Simulation summary

| formula | system | functional | remark | Fermi level, counted upwards from the conduction band minimum, at which the ion takes two electrons and parts into a neutral O vacancy and a distant ion (charge +1) [eV] |
|---|---|---|---|---|
| low-density amorphous InGaZnO4 (5.53 g/cm³) with one O atom replaced by F | O site with Zn–O = 1.96 Å and In–O = 2.05, 2.07 Å before defect formation | DD-PBE0 | a learned potential made the glass; not checked against measurements; one site in one model | -0.16 |
| F_O in amorphous In-Ga-Zn-O (In:Ga:Zn = 1:3:2) | O site, original bond lengths 1.89 Å (Ga) and 1.99, 1.99, 2.00 Å (Zn) | HISS | a learned potential made the glass; not checked against measurements; one site in one model | 0.28 |
| F occupying the oxygen site in a-Ga2O3 | in place of an O atom that had three Ga nearest neighbors at 1.81, 1.89 and 1.90 Å | DD-PBE0 | a learned potential made the glass; not checked against measurements; one site in one model | -0.63 |
| F-doped amorphous Ga-Zn-O (one F_O, Ga:Zn = 2:1) | averaged over 7 sites where the replaced O was coordinated by 2 Ga and 1 Zn | HSE06 hybrid DFT | a learned potential made the glass; not checked against measurements | 0.06 |
| F-doped amorphous Ga-Zn-O (one F_O, Ga:Zn = 1:2) | O site, original bond lengths 1.92 Å (Ga) and 1.96, 1.99, 2.09 Å (Zn) | HISS | a learned potential made the glass; not checked against measurements; one site in one model; includes a lasting rearrangement of the glass | -0.31 |
| F_O in amorphous In-Ga-Zn-O (In:Ga:Zn = 2:1:1) | O site, original bond lengths 1.97 Å (Zn) and 2.16, 2.18, 2.26 Å (In) | HSE06 (relaxed in HSE06) | a learned potential made the glass; not checked against measurements; one site in one model | 0.77 |
| Cl on O's site in amorphous In-Ga-Zn oxide (In:Ga:Zn = 5:1:6) | at an O site originally bonded to Ga at 1.82 Å, In at 2.13 Å, In at 2.19 Å | HSE06 (relaxed in HSE06) | a learned potential made the glass; not checked against measurements; one site in one model | 0.66 |
| F_O in amorphous In-Ga-Zn-O (In:Ga:Zn = 1:4:1) | site-averaged value | HSE06 (relaxed in HSE06) | a learned potential made the glass; not checked against measurements; some of the neutral vacancies are shallow in r2SCAN, and may ionise in a larger cell | 0.27 |
| F on O's site in amorphous In-Ga-Zn oxide (In:Ga:Zn = 2:1:3) | at an O site originally bonded to In at 2.05 Å, Zn at 2.16 Å, In at 2.28 Å, In at 2.29 Å | HISS | a learned potential made the glass; not checked against measurements; one site in one model | 0.57 |
| Cl-doped amorphous In-Zn-O (one Cl_O, In:Zn = 1:3) | O site originally coordinated by four Zn atoms at 1.92, 1.96, 1.99 and 2.02 Å | HSE06 hybrid DFT | a learned potential made the glass; not checked against measurements; one site in one model | 1.21 |
| F-doped amorphous In-Zn-O (one F_O, In:Zn = 5:1) | in place of an O atom that had three In nearest neighbors at 2.06, 2.13 and 2.24 Å | DD-PBE0 | a learned potential made the glass; not checked against measurements; one site in one model | 0.60 |
| F_O in amorphous In-Ga-Zn-O (In:Ga:Zn = 5:1:3) | at an O position whose bonds measured 1.91 and 1.98 Å to Zn and 2.16 and 2.23 Å to In before the defect was created | HISS | a learned potential made the glass; not checked against measurements; one site in one model | 0.38 |
| F on O's site in amorphous In-Ga-Zn oxide (In:Ga:Zn = 1:1:2) | at an O site originally bonded to Zn at 1.93 Å, Zn at 2.01 Å, In at 2.08 Å, Zn at 2.11 Å | HSE06 (relaxed in HSE06) | a learned potential made the glass; not checked against measurements; one site in one model; includes a lasting rearrangement of the glass | 0.00 |